[LAK] MoWN2 (P3m1, No. 156): calculated band gap = 0.0 eV
[PBE0@PBE] Zr2CaBaO6 (Amm2, No. 38), in the BaSrZr2O6 lattice: calculated smallest direct gap = 6.335 eV